LDA predicts that BeBiO3 in R3 (remark: doubtful) has an average high-frequency dielectric constant of 6.740 and a long-wavelength index of refraction (isotropic average) of 2.596.
PBEsol gives In<sub>2</sub>BAl<sub>2</sub>N<sub>5</sub> in R3m (remark: doubtful) an average high-frequency dielectric constant of 6.413 and a long-wavelength index of refraction (isotropic average) of 2.533.
r²SCAN+D3(BJ)-ATM gives CdMg<sub>4</sub>S<sub>2</sub>Se<sub>3</sub> in R3m an average high-frequency dielectric constant of 4.370, a long-wavelength index of refraction (isotropic average) of 2.091 and an extraordinary minus ordinary refractive index of -0.008.
EV93 predicts that MgPb3S4 in P3m1 has an average high-frequency dielectric constant of 5.654 and a long-wavelength index of refraction (isotropic average) of 2.378.
PBEsol predicts that MgSnP<sub>2</sub> in I-42d (remark: doubtful) has an average high-frequency dielectric constant of 9.451 and a long-wavelength index of refraction (isotropic average) of 3.074.
r2SCAN gives AgGaSe2 in P42/m an average high-frequency dielectric constant of 4.579, a long-wavelength index of refraction (isotropic average) of 2.140 and an extraordinary minus ordinary refractive index of 0.242. Experiment gives AgGaSe2 (I-42d) an electronic permittivity of 6.8 (298 K) and a size of the birefringence of 0.033 (single crystal, negative uniaxial). Experiment gives AgGaSe2 (chalcopyrite, I-42d) a refractive index of 2.57.
PBEsol gives MgZn4Te4Se in I-4 an average high-frequency dielectric constant of 8.052 and a long-wavelength index of refraction (isotropic average) of 2.837.
PBEsol gives SrCaGaSbO6 in I-4 an average high-frequency dielectric constant of 4.434, a long-wavelength index of refraction (isotropic average) of 2.106 and an extraordinary minus ordinary refractive index of 0.016.
PBEsol predicts that BaSrCa3Te5 in Cm has an average high-frequency dielectric constant of 6.681 and a long-wavelength index of refraction (isotropic average) of 2.585.
PBEsol predicts that K3InCl6 in R-3 has an average high-frequency dielectric constant of 2.619, a long-wavelength index of refraction (isotropic average) of 1.618 and an extraordinary minus ordinary refractive index of 0.019.
PBEsol gives NaAcPb2Se4 in I4/mmm (remark: doubtful) an average high-frequency dielectric constant of 12.94 and a long-wavelength index of refraction (isotropic average) of 3.597.
r²SCAN+D3(BJ) gives HgSc2Se2Te2 in C2 an average high-frequency dielectric constant of 7.074 and a long-wavelength index of refraction (isotropic average) of 2.660.